Calculated properties

| formula | space group | case | functional | remark | result |
|---|---|---|---|---|---|
| C atom in an interstitial site of the asymmetric 64° (8 -9 1 12)/(3 2 -5 -18) GB in hcp Ru | - | MLIP stability rank 1/106 (rank 1 most stable), solute coverage 0.8 atoms/nm² | DFT-PBEsol | not checked against measurements | segregation energy relative to the most stable bulk Ru site (negative = bound) -1.72 eV |
| hydroxylated (101) surface of α-cristobalite SiO2, 4.9 OH nm⁻², all single silanols | - | reaction O-Mg(C5H5)* + NH3 → O-Mg(NH2)* + CpH (co-reactant's ligand exchange; following O-H* + MgCp2 → O-Mg(C5H5)* + CpH; the grafted Mg is bonded to one O and one OH of the surface), surface cell area 1.63 nm² | r2SCAN+rVV10 | - | ΔZPE‡ (transition state minus adsorbed state) -0.17 eV; change in the transition-state energy on including ZPE, versus separated reactants -0.05 eV; ZPE correction to the adsorption energy of the unreacted adsorbed state 0.12 eV |
| rhombohedral indium gallium zinc oxide | No. 160 | Nb_Ga | hybrid DFT (HSE06) | a further charge may be stable | maximum stable charge state 2 e; lowest value of q among the stable charge states 0.00 e |
| gaseous Fe(CO)4(NCMe) | - | name: (acetonitrile)tetracarbonyliron | r2SCAN-D4//ωB97X-D3(BJ) | not checked against measurements; the double hybrid and the other functionals disagree | first vertical ionization energy 7.56 eV; IE_ad 6.95 eV; AEA (anion consists of loosely bound fragments) 1.88 eV |